Simulation summary

AuTiS<sub>2</sub> (R-3m, #166) by r²SCAN → width of the hyperbolic region 0.00 eV, absorptive part ε<sub>2</sub> of the interband dielectric function averaged from 800 to 2500 nm 7.4
Y<sub>3</sub>Ni<sub>4</sub>Zn<sub>2</sub> (Amm2, #38) by r²SCAN → width of the hyperbolic region 0.00 eV, absorptive part ε<sub>2</sub> of the interband dielectric function averaged from 800 to 2500 nm 40
Ca2Cu2In (Cmmm) by r²SCAN → width of the hyperbolic region 0.00 eV, absorptive part ε<sub>2</sub> of the interband dielectric function averaged from 800 to 2500 nm 22
Y2Ni4In3 (Cmce) by r²SCAN → width of the hyperbolic region 0.00 eV, absorptive part ε<sub>2</sub> of the interband dielectric function averaged from 800 to 2500 nm 36
Ni<sub>9</sub>Ga<sub>2</sub>Sn (P4/mmm, #123) by r²SCAN → width of the hyperbolic region 0.00 eV, absorptive part ε<sub>2</sub> of the interband dielectric function averaged from 800 to 2500 nm 62
SrPd<sub>4</sub>In<sub>6</sub> (P-6m2, #187) by r²SCAN → width of the hyperbolic region 0.00 eV, absorptive part ε<sub>2</sub> of the interband dielectric function averaged from 800 to 2500 nm 51
Cu<sub>5</sub>In (P4/mmm, #123) by r²SCAN → width of the hyperbolic region 0.00 eV, absorptive part ε<sub>2</sub> of the interband dielectric function averaged from 800 to 2500 nm 19
La<sub>2</sub>Cu<sub>3</sub>Ga<sub>2</sub> (C2/m, #12) by r²SCAN → width of the hyperbolic region 0.00 eV, absorptive part ε<sub>2</sub> of the interband dielectric function averaged from 800 to 2500 nm 42
Cu<sub>2</sub>Au<sub>7</sub>Al<sub>2</sub> (Immm, #71) by r²SCAN → width of the hyperbolic region 0.00 eV, absorptive part ε<sub>2</sub> of the interband dielectric function averaged from 800 to 2500 nm 40
Ni<sub>3</sub>In<sub>2</sub>Sn (P6/mmm, #191) by r²SCAN → width of the hyperbolic region 0.00 eV, absorptive part ε<sub>2</sub> of the interband dielectric function averaged from 800 to 2500 nm 30
MgPd<sub>4</sub>Sn<sub>5</sub> (C2/m, #12) by r²SCAN → width of the hyperbolic region 0.00 eV, absorptive part ε<sub>2</sub> of the interband dielectric function averaged from 800 to 2500 nm 46
SrScPt<sub>2</sub>Zn<sub>2</sub> (P-3m1, #164) by r²SCAN → width of the hyperbolic region 0.03 eV, absorptive part ε<sub>2</sub> of the interband dielectric function averaged from 800 to 2500 nm 20
Cu<sub>6</sub>Zn<sub>5</sub>Si (Cmmm, #65) by r²SCAN → width of the hyperbolic region 0.00 eV, absorptive part ε<sub>2</sub> of the interband dielectric function averaged from 800 to 2500 nm 23
LaGaSi2 (P-3m1) by r²SCAN → width of the hyperbolic region 0.01 eV, absorptive part ε<sub>2</sub> of the interband dielectric function averaged from 800 to 2500 nm 29
BaMg<sub>6</sub>Sn<sub>6</sub> (Immm, #71) by r²SCAN → width of the hyperbolic region 0.00 eV, absorptive part ε<sub>2</sub> of the interband dielectric function averaged from 800 to 2500 nm 39
Ca<sub>5</sub>Pd<sub>2</sub>Au<sub>2</sub> (Cmce, #64) by r²SCAN → width of the hyperbolic region 0.00 eV, absorptive part ε<sub>2</sub> of the interband dielectric function averaged from 800 to 2500 nm 32